First-principles data

| formula | case | theory | remark | out-of-plane polar cation–anion displacement δz in cation plane 1 [Å] | out-of-plane polar cation–anion displacement δz in cation plane 2 [Å] | out-of-plane polar cation–anion displacement δz in cation plane 3 [Å] | out-of-plane polar cation–anion displacement δz in cation plane 4 [Å] | out-of-plane polar cation–anion displacement δz in cation plane 5 [Å] | out-of-plane polar cation–anion displacement δz in cation plane 6 [Å] |
|---|---|---|---|---|---|---|---|---|---|
| short-circuited MIM structure (insulator: wurtzite Al0.86B0.14N(0001), electrodes: MoSi2(110)) | 8 cation planes thick, ordered alloy with zigzag chains of the rarer cation, tetragonal MoSi2 strained to fit the film, abrupt single-domain model, planes counted from the interface that the polarization points away from | r²SCAN+rVV10 | not checked against measurements; an electrode reconstructed | 0.54 | 0.55 | 0.55 | 0.55 | 0.55 | 0.56 |
| shorted capacitor of tetragonal (P4mm) PbZr0.5Ti0.5O3 (001) between Ru(0001) electrodes | 11 cation planes thick, ending in (Zr,Ti)O2, ordered alloy, hcp Ru strained to fit the film, abrupt single-domain model, planes counted from the interface that the polarization points away from | r²SCAN+rVV10 | not checked against measurements | 0.40 | 0.44 | 0.35 | 0.46 | 0.35 | 0.46 |
| (0001)-oriented wurtzite Al0.75Y0.25N between shorted (110)-oriented tungsten electrodes | 8 cation planes thick, ordered alloy with zigzag chains of the rarer cation, bcc W strained to fit the film, single domain, planes counted from the interface that the polarization points away from | r²SCAN+rVV10 | not checked against measurements; the electrode is strained by up to 5.4%; an interface reacted | 0.60 | 0.59 | 0.59 | 0.59 | 0.59 | 0.60 |
| tetragonal P4mm BaTiO3 (001) grown on a SrO-terminated SrRuO3(001) bottom electrode and capped with an Ir(001) top electrode, in short circuit | 17 cation planes terminated by TiO2, cubic perovskite SrRuO3 and fcc Ir electrodes strained to the film, abrupt, single domain, P pointing away from the top electrode, planes numbered from the top electrode | r²SCAN+rVV10 | not checked against measurements | 0.03 | 0.14 | 0.12 | 0.12 | 0.13 | 0.11 |